[phonons alone in r2SCAN, at 300 K] Tl₆IO₁₂ (space group R3̄): mean free path of conduction electrons at 300 K with the r2SCAN meta-GGA = 27.0 nm
[phonons alone in r2SCAN, at 300 K] SnPd₂BaAs (space group P2₁/m): mean free path of conduction electrons at 300 K with the r2SCAN meta-GGA = 4.7 nm
[phonons alone in r2SCAN, at 300 K] Hf6C5 (space group C2/m): mean free path of conduction electrons at 300 K with the r2SCAN meta-GGA = 12.7 nm
[phonons alone in r2SCAN, at 300 K] Ti₆SiN₄ (space group Cmcm): mean free path of conduction electrons at 300 K with the r2SCAN meta-GGA = 2.7 nm
[phonons alone in r2SCAN, at 300 K] monoclinic Nb₆C₅: mean free path of conduction electrons at 300 K with the r2SCAN meta-GGA = 5.6 nm
[phonons alone in r2SCAN, at 300 K] NiAs-type SnCu (space group P6₃/mmc): mean free path of conduction electrons at 300 K with the r2SCAN meta-GGA = 16.2 nm
[phonons alone in r2SCAN, at 300 K] CaCu4Ga (space group P-6m2): mean free path of conduction electrons at 300 K with the r2SCAN meta-GGA = 12.6 nm
[phonons alone in r2SCAN, at 300 K] Sn₃Ru₄Sc (space group I4/mmm): mean free path of conduction electrons at 300 K with the r2SCAN meta-GGA = 44.9 nm
[phonons alone in r2SCAN, at 300 K] Ti5VC6 (space group C2/m): mean free path of conduction electrons at 300 K with the r2SCAN meta-GGA = 7.6 nm
[phonons alone in r2SCAN, at 300 K] ZnZr₆Te₂ (space group P6̄2m): mean free path of conduction electrons at 300 K with the r2SCAN meta-GGA = 5.1 nm
[phonons alone in r2SCAN, at 300 K] Pt₃Si (space group Pnma): mean free path of conduction electrons at 300 K with the r2SCAN meta-GGA = 8.6 nm
[phonons alone in r2SCAN, at 300 K] GaAg₃ (space group P6̄m2): mean free path of conduction electrons at 300 K with the r2SCAN meta-GGA = 19.5 nm
[phonons alone in r2SCAN, at 300 K] Y₈As₄S₃ (space group C2/m): mean free path of conduction electrons at 300 K with the r2SCAN meta-GGA = 6.1 nm
[phonons alone in r2SCAN, at 300 K] Sr4PdCu3 (space group Pmm2): mean free path of conduction electrons at 300 K with the r2SCAN meta-GGA = 13.9 nm
[phonons alone in r2SCAN, at 300 K] Hf₄YN₄ (space group I4/m): mean free path of conduction electrons at 300 K with the r2SCAN meta-GGA = 6.9 nm
[phonons alone in r2SCAN, at 300 K] Ga₄RuY₂Si₂ (space group I4/mmm): mean free path of conduction electrons at 300 K with the r2SCAN meta-GGA = 4.7 nm